{"formula": "regular Si-Si bond with added H and OH near the interface of SiO2 on Si(001) (model 3)", "case": "1.6 Å into the Si from interface 1", "xc": "HSE06", "remark": "one site in one model; a metastable level; a lower structure may be missing; its rebonding leaves an atom further out short of a bond; its depth differs with its charge; this method missed its lab check", "+2/+1 CTL with respect to the VBM of Si [eV]": 0.35}